crystal	space group	system	functional	remark	result
monoclinic HfO2	P21/c	Mg(Hf)–V(O) center, charge -2, on the O site with 4 Hf at 2.14 to 2.25 Å, atom: O with 2 Hf at 1.99 to 2.07 Å and 1 Mg at 2.02 Å, 2.0 Å from the defect	HSE06 ΔSCF on r²SCAN geometries	such values missed their lab check	ΔEB(O 1s) relative to the same site in the perfect lattice -0.97 eV; ΔEB(O 1s) relative to the perfect-crystal O site average -1.22 eV
Ir(111) with one fcc-bound O atom per four top-layer Ir atoms (2×2 periodicity)	-	O atom (in C5MoO5; bonded to C; O-C 1.13 Å) of reacted Mo(CO)6 (split into C5MoO5 (on Ir and O) and CO (on Ir)), adsorption density 0.98 nm⁻²	r²SCAN ΔSCF on r²SCAN+rVV10 geometries	not checked against measurements; other products may be lower; a charge-transfer final state, so the main line may lie higher	core-level shift (CLS) of O 1s, after addition of the surface's pre-adsorption work function, with respect to O bound to C in the free hexacarbonylmolybdenum(0) molecule -1.36 eV; final-state (screening) part of the O 1s shift (relative to O bonded to C in gaseous hexacarbonylmolybdenum, after adding the adsorbate-free surface's work function) -2.39 eV
amorphous InGaZnO4	-	O atom (neighbours Ga at 1.92 Å (which has 5 O), Zn at 1.92 Å (3 O), Zn at 1.97 Å (4 O); 3.32 Å from the defect) at an O vacancy (charge 0; the missing O was bonded to 1 In, 1 Ga and 2 Zn; nearest metals Ga at 1.8 Å, In at 2.3 Å, Zn at 2.5 Å, Zn at 2.5 Å and Zn at 3.2 Å)	r²SCAN ΔSCF	not checked against measurements; a learned potential made the glass	O 1s XPS binding energy shift vs. the mean over O atoms in the defect-free film 0.09 eV
bare Ru(0001)	-	O atom (bonded to C, and to Ru of the surface; one of 2 alike) of intact adsorbed RuCpEt(CO)2, coverage 0.99 per nm²	r²SCAN ΔSCF on r²SCAN+rVV10 geometries	not checked against measurements; at best metastable, as a reacted form is lower	core-level O 1s binding-energy shift (relative to O bonded to C in gaseous RuCpEt(CO)2, after adding the adsorbate-free surface's work function) -2.89 eV; initial-state part of the O 1s shift (relative to O bonded to C in gaseous RuCpEt(CO)2, after adding the adsorbate-free surface's work function) 0.23 eV; final-state (screening) part of the O 1s shift (relative to O bonded to C in gaseous RuCpEt(CO)2, after adding the adsorbate-free surface's work function) -3.12 eV